First-principles data

## Mo2CSi (P6_3/mmc, no. 194), in the Ti2CSi lattice
HSE06 hybrid DFT results
lowest optical phonon frequency at Γ (imaginary shown as negative): 58.84 cm^-1

## WV2B6 (P6/mmm, no. 191)
DFT (PBEsol) results
lowest optical phonon frequency at Γ (imaginary shown as negative): 139.6 cm^-1
phonon resistivity ρ_ph perpendicular to c at T = 300 K: 20.55 μΩ·cm
phonon resistivity ρ_ph parallel to c at T = 300 K: 15.02 μΩ·cm
EPC constant λ: 0.770
electron mean free path at 300 K: 4.180 nm

## RbMgSb (P4/nmm, no. 129), pressurized to 1.5 GPa
DFT-LDA results
lowest optical phonon frequency at Γ (imaginary shown as negative): 65.99 cm^-1

## MgTlBiCl6 (P312, no. 149), -1.2% (11-20) biaxial strain
r2SCAN meta-GGA results
lowest optical phonon frequency at Γ (imaginary shown as negative): 22.77 cm^-1
mean high-frequency relative permittivity: 3.305
isotropically averaged refractive index n(λ → ∞): 1.818

## RbKAlF5 (Pmmm, no. 47), shear strain of +1.5% between the [010] and [100] directions
DFT (PBEsol) results
lowest optical phonon frequency at Γ (imaginary shown as negative): 70.75 cm^-1
mean high-frequency relative permittivity: 1.911
isotropically averaged refractive index n(λ → ∞): 1.383

## A15 V3Al
GAM results
remark: doubtful
lowest optical phonon frequency at Γ (imaginary shown as negative): 159.2 cm^-1

## Ge3Si2 (I41/amd)
HISS results
lowest optical phonon frequency at Γ (imaginary shown as negative): 75.56 cm^-1

## In6AlAs6Sb (R3m), at 1 GPa
PET-MAD-S 1.6 (machine-learned potential) results
lowest optical phonon frequency at Γ (imaginary shown as negative): 23.57 cm^-1

## Cs2AgAuTe2 (P-6m2, no. 187)
optB88-vdW results
lowest optical phonon frequency at Γ (imaginary shown as negative): 34.18 cm^-1

## OsGaIn (I4mm, no. 107)
PET-OMat-S (machine-learned potential) results
lowest optical phonon frequency at Γ (imaginary shown as negative): 112.8 cm^-1

## HfPtNiGa (F-43m, no. 216)
PET-OMat-S (machine-learned potential) results
lowest optical phonon frequency at Γ (imaginary shown as negative): 51.44 cm^-1

## L12 TiPd3, uniaxial strain ∥ [111]: +3%
r2SCAN meta-GGA results
lowest optical phonon frequency at Γ (imaginary shown as negative): 110.2 cm^-1